Computed values

O-deficient Ca-doped monoclinic Hf₀.₅Zr₀.₅O₂ (P21/c), 3.12% of cations replaced by Ca, 1.56% of O sites vacant to balance the dopant and 1.56% more vacant and uncompensated, stress-free, one quasi-random Zr16Hf15CaO62 cell / LDA (remark: not checked against measurements) / orientationally averaged static dielectric constant, clamped cell: 18.5 / ⟨ε∞⟩: 5.31 / lowest eigenvalue of the clamped static dielectric tensor: 15.3 / intermediate principal static κ at fixed strain: 19.3 / largest principal low-frequency dielectric constant, clamped (fixed strain): 20.8
polar orthorhombic (Pca21) Hf0.75Zr0.25O2 with Ti on 6.25% of the cation sites, stress-free, one quasi-random Hf23Zr7Ti2O64 cell / LDA / orientationally averaged static dielectric constant, clamped cell: 23.6 / εaa(0) at fixed strain, a being the long axis: 21.0 / static dielectric constant along b at fixed strain: 26.5 / static dielectric constant along the polar c axis at fixed strain: 23.4
polar orthorhombic (Pca21) ZrO2 with La on 6.25% of the cation sites and Cl on 3.12% of the anion sites, stress-free, one quasi-random Zr30La2O62Cl2 cell / LDA / orientationally averaged static dielectric constant, clamped cell: 25.7 / εaa(0) at fixed strain, a being the long axis: 22.4 / static dielectric constant along b at fixed strain: 27.9 / static dielectric constant along the polar c axis at fixed strain: 26.9
perovskite BaTiO3 with 1 In for Ti and 1 Nb for Ti in 8 formula units, lowest arrangement found, stress-free, space group Cm, pseudocubic axes a ≤ b ≤ c, single domain at 0 K and fixed strain / LDA (remark: the same calculation in r2SCAN+rVV10 missed its lab check; the cell is polar, so this may be a frozen ferroelectric's response) / directionally averaged static relative permittivity εr: 71.3 / static dielectric constant along a: 89.2 / εb(0): 89.2 / static permittivity parallel to the c axis: 35.6
monoclinic Hf₀.₅Zr₀.₅O₂, space group P21/c, with Sc on 9.38% and P on 9.38% of cation sites, stress-free, one quasi-random Hf13Zr13Sc3P3O64 cell / LDA / orientationally averaged static dielectric constant, clamped cell: 17.5 / lowest eigenvalue of the clamped static dielectric tensor: 14.9 / intermediate principal static κ at fixed strain: 16.6 / largest principal low-frequency dielectric constant, clamped (fixed strain): 21.0